Simulation summary

According to r²SCAN+D3(BJ)+SOC, an In-for-Zn substitution (6-fold site) in rhombohedral Nb$_6$Zn$_7$ (R-3m, #166) (1 of 28 replaced) has a density of states within about 0.4 eV of the Fermi level of 0.583 states/eV per atom. At the HSE12s level, B19 TiAu(100) (Pmma, #51) (film 9.2 angstroms in thickness) shows a calculated band gap of 0.00 eV. According to PET-OMat-S (machine-learned potential), BaSr2Fe3O9 (P-3m1) has a shear modulus (Hill average) of 81.67 GPa, a Young's modulus (Hill average) of 200.3 GPa, a highest zone-centre vibration of the computed cell of 492.0 cm⁻¹, an energy of mixing from BaFeO3 and SrFeO3 in the Pm-3m structure of 6.195 meV/atom, a Poisson's ratio (Hill average) of 0.226 and a longitudinal speed of sound in a polycrystal of 6.406 km/s. According to DFT (LDA), a Ca-for-Ti substitution in trigonal TiSi$_2$ (P3$_2$12, #153) (1 of 9 replaced) has a density of states within about 0.4 eV of the Fermi level of 0.502 states/eV per atom. Measurements on CaO (Fm-3m) find a mean surface energy of 1.31 J/m² (298 K, surface enthalpy). According to rigid-ion Morse (force field), hexagonal CaO(11-20) (P6$_3$/mmc, #194) (film 9.9 angstroms in thickness) has a surface energy of 0.76 J/m2. According to DFT-HSE06, cubic CeAgCd$_2$ (Fm-3m, #225) has a magnetic moment of 0.27 μB/atom. According to DFT-PBEsol, orthorhombic Co$_5$NiGa$_6$ (Cmmm, #65) has a magnetic moment of 0.14 μB/atom. At the DFT-r2SCAN level, a neutral Ag vacancy in rhombohedral Ba$_4$Ag$_2$Ga (R-3m, #166) (supercell of 28 atoms) shows a mean outward shift of the defect site's first shell of neighbours of 0.046 Å and a largest shift of a host atom of 0.094 Å.